Compound & Symmetry & System & Functional & Remark & Surface formation energy [J/m^2] \\
\hline
monoclinic Mn2 S4 Ti1 & C2/m & (010) slab, slab thickness = 8.2 Å & hybrid DFT (HSE06) & doubtful: it includes the strain energy of another functional's geometry & 0.1 \\
hexagonal Al3 Pd2 Sc3 Si1 & P-62m & (10-10) slab, slab thickness = 18.4 Å & DFT-PBEsol & - & 1.7 \\
orthorhombic Pt1 Si1 Y2 & Amm2 & (010) slab, slab thickness = 5.9 Å & DFT (r2SCAN) & - & 1.5 \\
monoclinic vanadium(III) oxide (V$_2$O$_3$) & C2/m & (100) slab, slab thickness = 19.9 Å & BLYP & doubtful: it includes the strain energy of another functional's geometry & 1.1 \\
CsYbI3 & Pnma & (001) surface, 8.3 Å film & HSE12 & doubtful: it includes the strain energy of another functional's geometry & 0.2 \\
trigonal Br6 Cs1 Sb1 Sn1 & P312 & (11-20) slab, slab thickness = 3.7 Å & PET-OMAD-S (machine-learned potential) & - & 0.1 \\
SrPdNiZn & R3m & (11-20) surface, 6.4 Å film & hybrid DFT (HSE06) & doubtful: it includes the strain energy of another functional's geometry & 1.0 \\
tetragonal Mo1 Ni2 & I4/mmm & (001) slab, slab thickness = 5.4 Å & vdW-DF3-opt1 & - & 2.5 \\